Computed values

formula	symmetry	case	method	magnetic moment per atom [μB/atom]
MnTeS₂	R3̄m, no. 166	(0001) biaxial strain, ε = +2%	LDA	0.49
wolframite-type NiMoO₄	-	(001) biaxial strain, ε = -3%	PBEsol+U	0.33